free-standing (100) slab of polar orthorhombic (Pca21) ZrO₂ with 6 cation layers, bulk P along [001], HF surface density of 1 per 26 Å² on each of the two faces | r2SCAN on r2SCAN+rVV10 geometries (remark: not checked against measurements; sensitive to the arrangement of H) | absolute value of the vacuum-level discontinuity across the film 0.00 eV
free-standing (111) slab of monoclinic (P21/c) HfO₂ with 2 cation layers, each surface carrying 4 added H₂O per 49 Å² | LDA on r2SCAN+rVV10 geometries (remark: not checked against measurements; sensitive to the arrangement of H) | absolute value of the vacuum-level discontinuity across the film 0.01 eV
vacuum-separated Hf₀.₅Zr₀.₅O₂ (112) slab containing 8 cation planes and constructed from the tetragonal structure (space group P42/nmc), 3.6 x 3.6 x 5.2 Å reference cell for hkl, interleaved Hf and Zr planes, top and bottom surfaces each with 3 HF adsorbed per 37 Å² cell | r2SCAN+rVV10 (remark: not checked against measurements; it may have no barrier to the lower form; sensitive to the arrangement of H; only metastable) | absolute value of the vacuum-level discontinuity across the film 0.01 eV
freestanding rutile-type TiO₂ (P42/mnm) nanosheet with (100) faces and a thickness of 6 cation layers, 2×2 supercell, 3 HCl adsorbed on each surface per 54 Å² cell | PBEsol on r2SCAN+rVV10 geometries (remark: not checked against measurements; sensitive to the arrangement of H) | absolute value of the vacuum-level discontinuity across the film 0.07 eV